At the r2SCAN+rVV10 level, a short-circuited metal-ferroelectric-metal capacitor with (001)-oriented Pca21 Hf0.5Zr0.5O2 and RuAl(110) electrodes (8 cation planes thick, ordered alloy, CsCl-type RuAl strained to fit the film, abrupt single-domain model, polarization counted from cubic fluorite, with 1/2 F added for each outermost cation at its top interface, polarized away from the top interface, at the interface that the polarization points toward) (remark: not checked against measurements; the film reconstructed here) shows a number of contacts from film Zr to electrode Ru, normalized by interface area of 7.6 per nm², a length of the shortest contact between zirconium in the film and ruthenium in the electrode of 2.49 Å, an interatomic distance averaged over Zr(film)···Ru(electrode) contacts of 3.03 Å, a number of contacts from film Hf to electrode Ru, normalized by interface area of 6.3 per nm², a length of the shortest contact between hafnium in the film and ruthenium in the electrode of 2.58 Å and an interatomic distance averaged over Hf(film)···Ru(electrode) contacts of 2.96 Å.
According to r2SCAN+rVV10, (001)-oriented polar orthorhombic Hf0.5Zr0.5O2 (space group Pca2_1) between short-circuited oxygen-terminated RuO2(100) electrodes (8 cation planes thick, ordered alloy, rutile RuO2 strained to fit the film, abrupt single-domain model, polarization counted from cubic fluorite, with 1/2 O removed and 1/2 F added for each outermost cation at its top interface, polarized away from the top interface, at the interface that the polarization points toward) (remark: not checked against measurements; the film reconstructed here) has a number of contacts from film Zr to electrode Ru, normalized by interface area of 7.6 per nm², a length of the shortest contact between zirconium in the film and ruthenium in the electrode of 2.93 Å and an interatomic distance averaged over Zr(film)···Ru(electrode) contacts of 3.22 Å.